DFT results

| Formula | Case | Theory | Remark | Result |
|---|---|---|---|---|
| TS2 for cleavage of the Ga–As bond of the GaAs model cluster Ga(OH)2(H2O)-AsH2 by H3PO4 in water | no further explicit waters, etchant at 1 mol/L, a path on which the metal first binds the new group; at this point: 3 H transfers | B3LYP-D4/C-PCM | - | d(Ga–As) for the bond to the leaving group 2.428 Å; absolute value of the imaginary frequency 1070 1/cm |
| Ga(OH)2(H2O)-AsH2 cluster model of GaAs at the second transition state of gallium–arsenic bond scission by OH⁻ in aqueous medium | 4 further explicit waters, etchant at 1 mol/L, hydrolysis; at this point: H transfer | B3LYP-D4/C-PCM | - | d(Ga–As) for the bond to the leaving group 4.052 Å; absolute value of the imaginary frequency 1168 1/cm |
| first intermediate in the aqueous oxidation of the Ga-As bond of GaCl2(H2O)-AsH2 (a cluster model of GaAs) by Br2 | 3 further explicit waters, etchant at 1 mol/L, multistep oxidation; at this point: with the bond whole and no new group other than water on the metal after the oxidant has split | B3LYP-D4/C-PCM | - | d(Ga–As) for the bond to the leaving group 2.513 Å |
| the third transition state in the aqueous cleavage of the Ga-As bond of Ga(OH)2(H2O)-AsH2 (a cluster model of GaAs) by H3PO4 | 6 further explicit waters, etchant at 1 mol/L, a path on which the metal first binds the new group; at this point: Ga-As breaks | B3LYP-D4/C-PCM | the vibrations don't confirm a saddle | d(Ga–As) for the bond to the leaving group 3.227 Å; absolute value of the imaginary frequency 27 1/cm |
| the second transition state in the aqueous cleavage of the Ga-As bond of Ga(OH)2(H2O)-AsH2 (a cluster model of GaAs) by water | 2 further explicit waters, in pure water, hydrolysis; at this point: Ga-As breaks | B3LYP-D4/C-PCM | - | d(Ga–As) for the bond to the leaving group 3.116 Å; absolute value of the imaginary frequency 31 1/cm |
| the second intermediate in the aqueous cleavage of the Ga-As bond of GaCl2(H2O)-AsH2 (a cluster model of GaAs) by HF | 3 further explicit waters, etchant at 1 mol/L, a path on which the metal first binds the new group; at this point: with the bond whole and a new group other than water on the metal | B3LYP-D4/C-PCM | - | d(Ga–As) for the bond to the leaving group 2.660 Å; gallium–fluorine distance in the new bond 1.860 Å; angle subtended at the central atom by the added group and the leaving group 84 degrees |
| the third transition state in the aqueous cleavage of the Ga-As bond of Ga(OH)2(H2O)-AsH2 (a cluster model of GaAs) by acetic acid | 3 further explicit waters, etchant at 1 mol/L, a path on which the metal first binds the new group; at this point: Ga-As breaks | B3LYP-D4/C-PCM | - | d(Ga–As) for the bond to the leaving group 3.193 Å; absolute value of the imaginary frequency 34 1/cm |
| second transition state in the aqueous oxidation of the Ga-As bond of Ga(OH)2(H2O)-AsH2 (a cluster model of GaAs) by H2O2 | no further explicit waters, etchant at 1 mol/L, multistep oxidation; at this point: Ga-O forms, As-O forms, Ga-As breaks, O-O breaks and 2 H transfers | B3LYP-D4/C-PCM | - | d(Ga–As) for the bond to the leaving group 2.477 Å; absolute value of the imaginary frequency 495 1/cm; internuclear distance of the nascent Ga–O bond 3.130 Å; angle between the incoming and leaving groups at the reaction center 111 degrees |
| second transition state in the aqueous cleavage of the Ga-As bond of Ga(OH)2(H2O)-AsH2 (a cluster model of GaAs) by acid hydrolysis with H3O⁺ | 1 further explicit water, etchant at 1 mol/L, hydrolysis; at this point: Ga-As breaks | B3LYP-D4/C-PCM | the vibrations don't confirm a saddle | d(Ga–As) for the bond to the leaving group 3.572 Å; absolute value of the imaginary frequency 12 1/cm |
| GaAs cluster model GaCl2(H2O)-AsH2 in the intermediate state of its Ga–As bond-breaking reaction with OH⁻ in water | 3 further explicit waters, etchant at 1 mol/L, hydrolysis; at this point: with the bond broken and no new group other than water on the metal | B3LYP-D4/C-PCM | - | d(Ga–As) for the bond to the leaving group 4.400 Å |
| second intermediate in the aqueous oxidation of the Ga-As bond of Ga(OH)2(H2O)-AsH2 (a cluster model of GaAs) by H2O2 with H3O⁺ | 3 further explicit waters, etchant at 1 mol/L, its parts already together, multistep oxidation; at this point: with the bond whole and no new group other than water on the metal after the oxidant has split | B3LYP-D4/C-PCM | - | d(Ga–As) for the bond to the leaving group 2.489 Å |
| second intermediate in the aqueous oxidation of the Ga-As bond of Ga(OH)2(H2O)-AsH2 (a cluster model of GaAs) by H2O2 | 3 further explicit waters, etchant at 1 mol/L, multistep oxidation; at this point: with the bond whole and no new group other than water on the metal after the oxidant has split | B3LYP-D4/C-PCM | - | d(Ga–As) for the bond to the leaving group 2.518 Å |
| first transition state for cleavage of the Ga–As bond in the GaAs cluster model GaCl2(H2O)-AsH2 by OH⁻ in aqueous solution | 3 further explicit waters, etchant at 1 mol/L, hydrolysis; at this point: Ga-As breaks | B3LYP-D4/C-PCM | - | d(Ga–As) for the bond to the leaving group 3.594 Å; absolute value of the imaginary frequency 78 1/cm |
| the first transition state in the aqueous oxidation of the Ga-As bond of Ga(OH)2(H2O)-AsH2 (a cluster model of GaAs) by HO2⁻ | 3 further explicit waters, etchant at 1 mol/L, multistep oxidation; at this point: As-O forms, O-O breaks and 2 H transfers | B3LYP-D4/C-PCM | - | d(Ga–As) for the bond to the leaving group 2.457 Å; absolute value of the imaginary frequency 542 1/cm |
| TS2 for cleavage of the Ga–As bond of the GaAs model cluster GaCl2(H2O)-AsH2 by H3PO4 in water | 3 further explicit waters, etchant at 1 mol/L, a path on which the metal first binds the new group; at this point: 2 H transfers | B3LYP-D4/C-PCM | - | d(Ga–As) for the bond to the leaving group 2.432 Å; absolute value of the imaginary frequency 977 1/cm |
| the first intermediate in the aqueous cleavage of the Ga-As bond of GaCl2(H2O)-AsH2 (a cluster model of GaAs) by HCl | 3 further explicit waters, etchant at 1 mol/L, its parts already together, a path on which the metal first binds the new group; at this point: with the bond whole and a new group other than water on the metal | B3LYP-D4/C-PCM | - | d(Ga–As) for the bond to the leaving group 2.435 Å |
| first intermediate in the aqueous oxidation of the Ga-As bond of Ga(OH)2(H2O)-AsH2 (a cluster model of GaAs) by H2O2 with H3O⁺ | 3 further explicit waters, etchant at 1 mol/L, its parts already together, multistep oxidation; at this point: with the bond whole and no new group other than water on the metal after the oxidant has split | B3LYP-D4/C-PCM | - | d(Ga–As) for the bond to the leaving group 2.451 Å |
| intermediate in the aqueous cleavage of the Ga-As bond of GaCl2(H2O)-AsH2 (a cluster model of GaAs) by acid hydrolysis with H3O⁺ | 3 further explicit waters, etchant at 1 mol/L, hydrolysis; at this point: with the bond whole and no new group other than water on the metal | B3LYP-D4/C-PCM | - | d(Ga–As) for the bond to the leaving group 2.457 Å |
| TS1 for Ga–As cleavage by H3PO4 in the GaAs cluster model GaCl2(H2O)-AsH2 in aqueous solution | 3 further explicit waters, etchant at 1 mol/L, a path on which the metal first binds the new group; at this point: Ga-O forms | B3LYP-D4/C-PCM | - | d(Ga–As) for the bond to the leaving group 2.429 Å; absolute value of the imaginary frequency 87 1/cm; internuclear distance of the nascent Ga–O bond 2.394 Å; angle between the incoming and leaving groups at the reaction center 94 degrees |
| second transition state in the aqueous oxidation of the Ga-As bond of Ga(OH)2(H2O)-AsH2 (a cluster model of GaAs) by HO2⁻ | 3 further explicit waters, etchant at 1 mol/L, multistep oxidation; at this point: Ga-O forms | B3LYP-D4/C-PCM | - | d(Ga–As) for the bond to the leaving group 2.545 Å; absolute value of the imaginary frequency 84 1/cm; internuclear distance of the nascent Ga–O bond 2.654 Å; angle between the incoming and leaving groups at the reaction center 178 degrees |
| first intermediate of Ga–As bond scission in Ga(OH)2(H2O)-AsH2 (GaAs cluster model) by H3PO4 in water | 3 further explicit waters, etchant at 1 mol/L, a path on which the metal first binds the new group; at this point: with the bond whole and a new group other than water on the metal | B3LYP-D4/C-PCM | - | d(Ga–As) for the bond to the leaving group 2.416 Å |